W2ReS3Se3 (space group No. 8), 2D slab, 1 layer by HSE06+D3(BJ) -> density of states within about 0.2 eV of the Fermi level 0.172 states/eV per atom
(010) Al$_2$AsInSb$_2$ surface (space group Imm2), 12.9-Å-thick slab by HISS -> calculated smallest direct gap 2.028 eV
Y5Bi4Se (space group I4/m), (110) surface, 13.7 Å film by r²SCAN -> density of states within about 0.2 eV of the Fermi level 0.257 states/eV per atom
CuPt (space group I4$_1$/amd) by r²SCAN -> density of states within about 0.4 eV of the Fermi level 0.792 states/eV per atom
AgBaCuS$_2$ (space group Cmme) by r²SCAN+SOC (remark: doubtful) -> mean electron mass 0.52 m_e
K2PtH4 (space group P42/mnm), (100) surface, 5.6 Å film by HSE -> surface energy 0.21 J/m2
Hf$_4$Se$_6$Te$_4$Zr (space group P3m1) by r²SCAN+D3(BJ) -> lattice constant a 3.841 Å, lattice constant c 32.29 Å
BrIPb (space group R$\bar{3}$m), neutral Pb self-interstitial (Pb$_{i}$), 24-atom host supercell by r²SCAN+rVV10 -> calculated widest gap near the Fermi level 1.396 eV, calculated gap between filled and empty levels 0.827 eV
C$_4$NTi$_5$ (space group R$\bar{3}$m), O atom occupying a N lattice site (ON), on 1 of 4 sublattice sites by r²SCAN -> density of states within about 0.4 eV of the Fermi level 0.244 states/eV per atom
Sr2Pd2In3 (space group C2/m) by r²SCAN+D3(BJ)-ATM -> volume 24.8 Å³/atom
ordered MoSe$_{1.5}$Te$_{0.5}$ (space group Pm), free-standing 2D crystal, 3-layer by r²SCAN+D3(BJ) -> cleavage energy 0.43 J/m2
(010) CuV$_5$ surface (space group Cmmm), 18.0-Å-thick slab by GGA-PBEsol -> work function 4.89 eV
CuO$_4$S (space group P2$_1$/m), free-standing 2D crystal, 2-layer by rVV10 (remark: not the ground state) -> cleavage energy 0.31 J/m2
Sr6AgCu (space group P-31c), Pd substituting for Ag, 1 in 4 by HSE -> substitution energy -1.22 eV
(100) KNa$_2$P surface (space group Pmmn), 4.9-Å-thick slab by PBEsol+D3(BJ) -> ionization energy 2.06 eV
CsKMgPb (space group P2$_1$/m) by LAK (remark: doubtful: it includes the strain energy of another functional's geometry) -> energy of formation -0.21 eV/atom
Al$_4$Ga$_4$NP$_7$ (space group P1) by r²SCAN -> lattice constant a 3.793 Å, lattice constant b 6.535 Å, lattice constant c 12.52 Å
(110) AgBiMg surface (space group F$\bar{4}$3m), 21.1-Å-thick slab by r²SCAN -> mean distance to the nearest neighbour 2.838 Å, distance between the film's outermost nuclei 19.34 Å, shortest distance between two atoms 2.675 Å
La2AgSn2, (100) film, about 8 Å thick (on the ordered crystal's own axes), with Ce for the outermost La by GGA-PBEsol -> net moment 0.27 μB/atom
Ge$_2$PdPt$_7$Si$_6$ (space group Pm) by r²SCAN -> lattice constant a 5.657 Å, lattice constant b 3.612 Å, lattice constant c 12.05 Å
(010) AgInSrZn$_2$ surface (space group Imm2), 8.7-Å-thick slab by BEEF-vdW -> density of states within about 0.2 eV of the Fermi level 0.501 states/eV per atom
CoV, (110) film, about 10 Å thick, with Cu for the outermost Co by r²SCAN (remark: doubtful) -> net moment 0.98 μB/atom
GeS$_5$Sc$_5$ (space group C2/m), Se atom occupying a S lattice site (SeS) (site 2 of 3), on 1 of 20 sublattice sites by r²SCAN -> density of states within about 0.4 eV of the Fermi level 0.223 states/eV per atom
La$_3$O$_{12}$ScSn$_2$Sr$_2$ (space group R3) by HSE -> calculated band gap 5.55 eV
Pd$_5$Si$_2$Y$_2$ (space group P4/mmm), Zn atom occupying a Si lattice site (ZnSi), on 1 of 8 sublattice sites by r²SCAN+SOC -> density of states within about 0.4 eV of the Fermi level 0.355 states/eV per atom
Ir$_2$PtTi$_3$, thin film exposing the (101) face, film thickness ca. 11 Å, Miller indices {301} in the underlying tetragonal lattice, Rh substitution at the outermost Ir positions by HSE -> density of states within about 0.2 eV of the Fermi level 0.472 states/eV per atom
NSi$_3$Zr$_5$ (space group P6$_3$/mcm), Sb atom occupying a Si lattice site (SbSi), on 1 of 12 sublattice sites by GGA-PBEsol -> density of states within about 0.4 eV of the Fermi level 0.426 states/eV per atom
S$_5$Se$_5$Sn$_3$Zr$_2$ (space group P1), Cl atom occupying a S lattice site (ClS) (site 1 of 5), on 1 of 10 sublattice sites by r²SCAN+rVV10 -> substitution energy -1.01 eV
(110) MoRh$_2$Ti$_3$ surface (space group P4/mmm), 8.8-Å-thick slab by vdW-DF3-opt1 -> density of states within about 0.2 eV of the Fermi level 0.920 states/eV per atom
(10$\bar{1}$0) Al$_3$Co$_2$Ti$_3$ surface (space group P$\bar{6}$2m), 11.6-Å-thick slab by TM (remark: doubtful: it includes the strain energy of another functional's geometry) -> surface energy 2.86 J/m2
Mn$_2$Ni$_3$ (space group C2/m) by PBEsol+DMFT -> largest lasting moment of a d shell in the paramagnet 0.686 μB, largest instantaneous moment of a d shell 2.176 μB, mass enhancement of the quasiparticles 1.861
(110) CoCuPt surface (space group P4mm), 7.6-Å-thick slab by GGA-PBEsol -> net moment 0.65 μB/atom